Simulation summary

| crystal | space group | functional | magnetic moment [μB per atom] |
|---|---|---|---|
| β-Ag₂HgI₄ | - | PBE | 0.00 |
| tetragonal BaSrAl₈ | P4/mmm | r²SCAN | 0.00 |
| orthorhombic BaLuCuS₃ | Cmcm | r2SCAN+rVV10 | 0.00 |
| Li4Pd2HF | P-3m1 | r²SCAN | 0.00 |